First-principles data

1. Al2SiO5 (amorphous), reaction Al-O + NH3 → Al-NH2 + H-O of one molecule with one Al-O bond, reactant state with the molecule at one representative scissile bond (1.8 Å), target Al centre bound to 4 O, leaving-group O bound to 3 Al at 123° and 127° to the scissile bond: r2SCAN+rVV10 (remark: a learned potential made the glass; other bonds change too) Bader charge on Al at the site of attack 2.50 e, Bader charge of the leaving oxygen -1.65 e, atoms-in-molecules (AIM) net charge of the molecule's nitrogen -1.49 e, Bader charge on the transferred H atom 0.45 e